Crystal  Symmetry  Case  Method  Remark  Result
bare monoclinic HfO2(-111)  -  ligand transfer O* + MoF6 → O-MoF5* + F*, which hands F to a top Hf atom (originally bonded to 6 O), 1.31 nm² cell  HSE06-D3(BJ)//r2SCAN+rVV10  not checked against measurements  reactant adsorption energy before reaction (negative means binding) -2.78 eV; reaction energy referenced to the separated reactants -3.05 eV; ΔE_rxn (separated reactants → product, most favourable site found) -3.91 eV
GaP  F-43m  intrinsic stacking fault on (111), under 2% compressive biaxial strain in the plane  HSE06 on r2SCAN geometries  not checked against measurements  planar fault energy 24.8 mJ/m²
W_ad on free-standing ML 2H-MoTe2  -  -  r2SCAN+rVV10  the same atoms are lower as another defect; such values missed their lab check  (+/0) defect level above the top of the valence band 0.28 eV; donor ionization energy (+/0) 0.89 eV; absolute (+1/0) transition level (vacuum level = 0) -4.79 eV; acceptor ionization energy (0/-) 1.40 eV; (0/-) defect level below the bottom of the conduction band -0.23 eV; absolute (0/-1) transition level (vacuum level = 0) -3.68 eV
clean (111) facet of Cu  -  reaction HfCp(NMe2)3 → C11H22HfN3* + H* (by C-H scission; HfCp(NMe2)3 = (cyclopentadienyl)tris(dimethylamido)hafnium) at a full inhibitor layer of aniline (bound by aniline → C6H6N* + ½ H2; 5.4 per nm²), at a gas pressure of 10 Pa, in a 1.48 nm² simulation cell  transition-state theory on r2SCAN+rVV10  not checked against measurements; a surface atom is drawn up, over an unknown barrier; from a constrained structure, not a true saddle; with estimated vibrations  log10(A / s⁻¹) for the reaction from the adsorbed state at 250 °C 12.7; log10[k(250 °C)/s⁻¹] for the adsorbed precursor state reacting -17.9
the aqueous cleavage of the Si-Ge bond of SiHF2-GeH3 (a cluster model of SiGe) by water  -  3 further explicit waters, in pure water, an alternative to the lowest path found, associative path  ωB97M-V/C-PCM//B3LYP-D4  this method missed its lab check; ωB97M-V's barriers for Ge and SiGe are far above those from measured etch rates  Gibbs free energy barrier at 25 °C (largest rise from the reactants or any preceding minimum) 76.4 kJ/mol
InGaZnO4 (amorphous, low density, 5.53 g/cm³)  -  O atom (bonded to 3 In and 1 Zn; 3.32 Å from the defect) at interstitial H (charge -1; as H on metal; nearest metals In at 1.7 Å, Zn at 2.7 Å, In at 2.7 Å, Zn at 3.9 Å and Ga at 3.9 Å)  r2SCAN meta-GGA  such values missed their lab check; a learned potential made the glass; usually not the lowest form at this charge; includes a lasting rearrangement of the glass  ¹⁷O quadrupolar coupling constant C_Q 1.65 MHz; quadrupolar asymmetry 0.28
reaction H2O* + O* → 2 OH* on Ru(0001) precovered with 9.8 CO per nm²  -  surface cell area 1.02 nm²  optB88-vdW//rev-vdW-DF2  the same calculation in rev-vdW-DF2 missed its lab check on clean surfaces' barriers  activation energy relative to the separately adsorbed reactants 0.68 eV; reverse reaction barrier with respect to separately adsorbed products 0.57 eV; transition-state energy relative to that on the clean surface, both referenced to the gas phase 0.13 eV
the gas-phase ligand exchange RhCl(PF3)2 + Al(CH3)3 → Rh(CH3)(PF3)2 + Al(CH3)2Cl  -  -  ωB97M-V//ωB97X-D3(BJ)  not checked against measurements  TS enthalpy at 298 K relative to separated reactants (singlet pathway, step 1 of 2) -136.9 kJ/mol
aqueous [CeF3(H2O)5]⁺ ion  -  singlet complex with a dodecahedral structure  ωB97M-V/SMD//B3LYP-D4 with 12 explicit outer waters  -  total intrinsic atomic orbital (IAO) charge on the outer waters 0.45 e
clean Si(001)-2×1  -  band of the antisymmetric Si-H stretch of SiH2 bonded to C and Si (one mode per cell) at the reacting site after the step Si2H6(g) → Si2H5* + H* (at the two atoms of one dimer (bare Si and bare C)), 2.4 nm² cell  r2SCAN+rVV10  the product may have lower forms  band position (harmonic approximation) 2185 1/cm; anharmonic wavenumber estimated from a Morse potential 2106 1/cm; harmonic wavenumber with deuterium substituted for hydrogen 1579 1/cm
clean (110) facet of Mo  -  reaction MoO2Cl2 → MoOCl2* + O* at a full inhibitor layer of HCOOH (bound by HCOOH → CHO2* + ½ H2; 7.2 per nm²), 1.54 nm² supercell  rev-vdW-DF2//r2SCAN+rVV10  not checked against measurements  ΔE_r for forming the adsorbed products from the non-interacting reactants -0.36 eV
a-InGaZnO (In:Ga:Zn = 3:1:2)  -  Ga atom (bonded to 4 O at 1.81 to 1.90 Å), melt-quench model no. 6, without defects  r2SCAN with semicore states  such values missed their lab check; a learned potential made the glass  gallium-71 quadrupolar coupling C_Q -18.0 MHz
Si–Si bond rupture in aqueous medium with F⁻ as the etching species (silicon represented by the cluster Si(SiH3)3–SiH3)  -  3 additional explicit water molecules, 1 M etchant, direct pathway without adduct formation  PBE0-D3(BJ)/SMD//B3LYP-D4  this method missed its lab check  ΔG_RC relative to isolated reactants (T = 25 °C) 41.2 kJ/mol; ΔG(TS1) vs. separated reactants (Si-F forms, Si-Si breaks, 25 °C) 137.7 kJ/mol; relative free energy of the post-cleavage intermediate carrying a new group on its center (25 °C, sum of isolated reactants set to zero) 129.8 kJ/mol; G(TS2) − G(separated reactants) for the Si–O bond-forming and H-transfer step at 25 °C 136.8 kJ/mol; free energy of the product complex with respect to the isolated reactants at 25 °C 37.4 kJ/mol
polar Pca2_1 ZrO2(001) slab between the (0001) faces of two rhenium electrodes shorted together  -  8 cation layers thick, hcp Re strained to match the film, abrupt interfaces, single domain, polarization relative to cubic fluorite  TASK on r2SCAN+rVV10 geometries  the same calculation in r2SCAN+rVV10 missed its lab check; the electrode is strained by up to 6.0%; includes any change in the interface's bonding  change in electron barrier height on polarisation reversal (pointing away from the electrode minus towards it) -0.68 eV
V_O with added H near the a-HfO2/a-In3GaZn2O8 interface  -  depth in a-HfO2 = 0.1 Å, relative to interface 1  HISS  one site in one model; a metastable level in HSE06; the glass itself may hold the carrier; the passivant doesn't stay bonded at the defect; includes a wider rearrangement of the stack; the same calculation in HSE06 missed its lab check  thermodynamic transition level ε(+2/+1) relative to the valence band maximum of amorphous In3GaZn2O8 2.79 eV
otherwise hydrogen-terminated Ge(001) 2x1 surface  -  reaction SiH2Cl2(g) → SiH2Cl* + Cl* (dissociative adsorption; SiH2Cl goes to the Ge atom and Cl to the Si atom) at the two atoms of one dimer (bare Ge and bare Si), 2.56 nm² surface cell  transition-state theory on rev-vdW-DF2//r2SCAN+rVV10  r2SCAN+rVV10 missed its lab check on barriers; a barrierless path may exist  log10 of the reaction rate per free site in s⁻¹ from the gas at 1 Torr and 300 °C 1.7; log10 of the reaction rate per free site in s⁻¹ from the gas at 1 Torr and 400 °C 1.6; log10 of the reaction rate per free site in s⁻¹ from the gas at 1 Torr and 500 °C 1.6; log10 k (s⁻¹) for barrier crossing from the adsorbed state, 300 °C 10.0; log10 k (s⁻¹) for barrier crossing from the adsorbed state, 400 °C 10.2; log10 k (s⁻¹) for barrier crossing from the adsorbed state, 500 °C 10.4
BaAl2Si2  Pnma  after r2SCAN structural relaxation, unit cell with b < a < c  r2SCAN + Boltzmann transport with a constant mean free path  this method missed its lab check; its Fermi surface is small, so slight doping could change this greatly; the mean Hall coefficient's sign depends on the scattering that is assumed; the bands' parts of the mean Hall coefficient nearly cancel, so unequal scattering could change even its sign; so anisotropic that a polycrystal's value can lie far from the mean  ordinary R_H (B ∥ a, B → 0, 295 K) 110 ×10⁻¹⁰ m³/C; ordinary Hall coefficient for B ∥ b and ω_cτ ≪ 1 at 295 K (R_H < 0 for electrons) 30.7 ×10⁻¹⁰ m³/C; low-field ordinary Hall coefficient R_H at 295 K for B ∥ c -42.0 ×10⁻¹⁰ m³/C; 295 K ordinary Hall coeff. (low field, avg. over directions, − for electrons, + for holes) 32.8 ×10⁻¹⁰ m³/C
sapphire (alumina)  -  missing Al atom, net spin moment: 2 μB for charge +1, 3 μB for charge 0, metastable defect configuration for charge 0  HSE06 hybrid DFT  a lower electronic state was found; such values missed their lab check  reorganization energy in charge state +1, from the optimized geometry of charge state 0 1.26 eV; reorganization energy in charge state 0, from the optimized geometry of charge state +1 4.71 eV
As-doped Ge (Fd-3m, 2.0×10²⁰ cm⁻³, 0.463 at.% substitutional As)  -  periodic charge-neutral doping, pristine r2SCAN lattice constants, SOC not included, using the L-valley conduction band edge  r2SCAN meta-GGA  not checked against measurements  no. of mobile electrons per dopant atom 1
amorphous indium gallium oxide with an atomic In:Ga ratio of 1:1  -  In atom (bonded to 6 O; 3.85 Å from the defect) at an O vacancy holding two H (charge 0; as two H on metals; the missing O was bonded to 1 In and 2 Ga; nearest metals Ga at 1.9 Å, Ga at 2.0 Å, In at 2.2 Å, In at 3.2 Å and Ga at 3.2 Å)  HSE06 on r2SCAN geometries  such values missed their lab check, which had only other elements; a learned potential made the glass  ¹¹⁵In NQCC (C_Q) 134 MHz
amorphous HfAl2O5 with one added Ru atom  -  E_F at midgap  r2SCAN meta-GGA  not checked against measurements; a learned potential made the glass  preferred charge state 2 e
lone tin adatom on suspended monolayer 1H-WS2 with one oxygen dopant replacing an S atom of the upper face  -  -  HSE06+rVV10 on r2SCAN+rVV10 geometries  the same calculation in r2SCAN+rVV10 missed its lab check  E_bind at the most favourable binding site, free-atom reference, positive when bound 1.03 eV; saddle-point energy for permeation relative to the free atom 5.51 eV; most favorable site energy, adatom on the perfect sheet as reference -0.04 eV; ΔE_TS for passing through the sheet (ref. adatom on pristine sheet) 6.50 eV
gas-phase reaction GeCl2(NMe2)2 → GeCl(NMe2)2 + Cl  -  -  ωB97M-V//PBE0-D3(BJ)  -  DH_298 (bond dissociation enthalpy) 396.8 kJ/mol; reaction Gibbs free energy at 298 K and 1 bar 353 kJ/mol; reaction Gibbs free energy at 500 K and 1 bar 322 kJ/mol; reaction Gibbs free energy at 700 K and 1 bar 291 kJ/mol
the transition state of the gas-phase silylation SnCl4 + Si2H6 → Sn(SiH3)Cl3 + SiH3Cl  -  singlet path  ωB97X-D3(BJ)  -  magnitude of ν_imag 262 1/cm; d(Sn–Si) of the additional bond between the reactants 2.91 Å; bond order (Mayer) of the additional Sn···Si bonding interaction between the reactants 0.29; q_Hirshfeld (first reactant fragment) -0.20 e